Task: estimate the r2SCAN+rVV10 result for orthorhombic titanium silicide TiSi(1 0 0) surface in Cmmm, orthorhombic (16.2 Å slab) (remark: doubtful: it includes the strain energy of another functional's geometry).
Answer: surface energy 1.81 J/m²

Q: What does PBEsol give for monoclinic Ag2BiK3NaSb in Pm, monoclinic?
A: The bulk modulus is 19 GPa.

Task: estimate the rVV10 result for a neutral Pb interstitial in Pb4S3Se in Pmmm (32-atom cell).
Answer: calculated gap between filled and empty levels 0.000 eV

Q: What does HSE06 give for cubic Sc-Ag-Cu-In compound ScAgCuIn(1 1 0) surface in F-43m, cubic (13.8 Å slab)?
A: The work function is 4.10 eV.

Task: estimate the PET-OMat-S (machine-learned potential) result for monoclinic AgAu3Sb4Te4 in Cm, monoclinic (remark: doubtful: it relaxed to a cell whose proportions differ from the given one's by over 8%).
Answer: volume 29.0 Å³ per atom

Task: estimate the PBEsol result for the (110) surface of NbRhSb in F-43m (4.3 Å film).
Answer: work function 4.37 eV

Q: What does HSE06 give for a S substitutional on Se (S_Se) (6-fold site) in rhombohedral scandium silver selenide ScAgSe2 in R3m, rhombohedral (1 of 14 replaced)?
A: The calculated widest gap near the Fermi level is 1.791 eV and the calculated gap between filled and empty levels is 1.791 eV.

Q: What does TM give for a neutral Au vacancy (V_Au) (site 1 of 2) in tetragonal Ca-Pd-Au compound Ca8PdAu5 in I-4, tetragonal (pure-element reservoirs, 28-atom supercell) (remark: doubtful: it includes the strain energy of another functional's geometry)?
A: The formation energy is 1.28 eV.

Q: What does PBEsol give for orthorhombic Ta-Ru compound Ta11Ru in Immm, orthorhombic?
A: The lowest optical phonon at the zone centre (negative if imaginary) is 93.40 cm⁻¹.

Task: estimate the r2SCAN result for La4Au3Ag in Pm.
Answer: lattice constant a 5.938 Å, lattice constant b 4.895 Å and lattice constant c 7.665 Å

Task: estimate the r2SCAN+rVV10 result for a Mg substitutional on Hf (Mg_Hf) in monoclinic hafnium selenide HfSe3 in P21/m, monoclinic (1 of 8 replaced) (remark: doubtful).
Answer: density of states within about 0.4 eV of the Fermi level 0.239 states/eV per atom

Task: estimate the HSE06 result for tetragonal Ni-Cu-Al compound NiCu2Al(1 0 0) surface in I-4m2, tetragonal (3.6 Å slab).
Answer: density of states within about 0.2 eV of the Fermi level 0.396 states/eV per atom

Task: estimate the r2SCAN result for a (10-10) slab of ordered Zr0.5Ti0.5Mn2 (ca. 12 Å thick, outermost manganese exchanged for iron) (remark: doubtful).
Answer: magnetic moment 0.89 μB per atom

Q: What does r2SCAN give for hexagonal ordered Hf0.5Zr0.5B2(11-20) surface in P6/mmm, hexagonal (4.7 Å slab)?
A: The work function is 4.05 eV.

Task: estimate the HISS result for the (010) surface of Pb3CdSeTe3 in Amm2 (17.6 Å film) (remark: doubtful: it includes the strain energy of another functional's geometry).
Answer: surface energy 0.33 J/m²

Q: What does SevenNet-0 (machine-learned potential) give for Co2Pt3Cu in P4/mmm?
A: The volume is 13.7 Å³ per atom.

Task: estimate the HISS result for hexagonal iron cobalt silicide FeCoSi in P-62m, hexagonal.
Answer: calculated band gap 0.00 eV

Q: What does vdW-DF-cx give for rhombohedral C3PZr4 in R-3m, rhombohedral (remark: doubtful: it includes the strain energy of another functional's geometry)?
A: The formation energy is -1.12 eV per atom.

Task: estimate the HSE06 result for orthorhombic Ru-Pt-Ni compound Ru3PtNi2(1 0 0) surface in Pmma, orthorhombic (3.7 Å slab).
Answer: work function 5.01 eV

Q: What does r2SCAN give for a neutral Mn-on-Ni antisite defect (Mn_Ni) (site 2 of 5) in tetragonal manganese nickel arsenide MnNi14As in P4/mmm, tetragonal (periodic cell with 32 atoms)?
A: The density of states within about 0.4 eV of the Fermi level is 0.890 states/eV per atom, the spin polarisation near the Fermi level is -59.14 %, the net spin moment of the cell is 27.48 μB and the largest spin moment on one atom is 3.625 μB.

Task: estimate the PET-OMat-S (machine-learned potential) result for triclinic titanium vanadium manganese sulfide TiVMn2S8 in P-1, triclinic (remark: doubtful: it includes the strain energy of another functional's geometry).
Answer: formation energy -0.80 eV per atom

Task: estimate the r2SCAN result for monoclinic magnesium mercury zinc telluride MgHgZnTe3(0 1 0) surface in Cm, monoclinic (4.5 Å slab).
Answer: calculated smallest direct gap 2.378 eV

Task: estimate the HSE06 result for a Cd substitutional on Sb (Cd_Sb) in hexagonal titanium aluminum antimonide Ti10Al3Sb3 in P-62m, hexagonal (1 of 6 replaced).
Answer: substitution energy 2.45 eV

Q: What does LDA give for a neutral Zr vacancy (V_Zr) (site 3 of 8) in triclinic zirconium arsenide Zr7As4 in P-1, triclinic (periodic cell with 44 atoms)?
A: The density of states within about 0.4 eV of the Fermi level is 0.714 states/eV per atom.

Q: What does LDA+U give for a Fe substitutional on Zn (Fe_Zn) in pyrite-type O2Zn (doped with 25% iron)?
A: The net spin moment of the cell is 0.003 μB and the largest spin moment on one atom is 2.494 μB.

Q: What does rVV10 give for Te substituting for Cl (site 2 of 3) in TiN3Cl3 in P-1 (1 in 12)?
A: The substitution energy is 3.05 eV.

Q: What does HSE06 give for hexagonal cesium gold oxide Cs3AuO in P63/mmc, hexagonal?
A: The calculated widest gap near the Fermi level is 2.447 eV and the calculated gap between filled and empty levels is 2.447 eV.

Task: estimate the HSE06 result for hexagonal lutetium copper silicide LuCuSi(11-20) surface in P63/mmc, hexagonal (4.1 Å slab).
Answer: calculated band gap 0.58 eV

Task: estimate the r2SCAN result for Cr substituting for Pd in PdTe2 in P-3m1 (1 in 9).
Answer: density of states within about 0.4 eV of the Fermi level 0.428 states/eV per atom, spin polarisation near the Fermi level 3.19 %, net spin moment of the cell 3.11 μB and largest spin moment on one atom 3.217 μB

Q: What does PBEsol give for a Cr substitutional on Fe (Cr_Fe) in rhombohedral BiFeO3 (1 of 6 replaced)?
A: The net spin moment of the cell is 2 μB and the largest spin moment on one atom is 3.591 μB.

Task: estimate the LDA result for Pd substituting for Pt (next to 6 Te) in Pt2Te3 in R-3m (1 in 16) (remark: doubtful: it includes the strain energy of another functional's geometry).
Answer: substitution energy 0.19 eV

Task: estimate the PET-OMat-S (machine-learned potential) result for tetragonal Fe-Ni compound FeNi2 in I4/mmm, tetragonal.
Answer: elastic constant C44 121.4 GPa, Poisson's ratio (Hill average) 0.282, longitudinal speed of sound in a polycrystal 5.628 km/s, transverse speed of sound in a polycrystal 3.099 km/s and elastic Debye temperature 461.9 K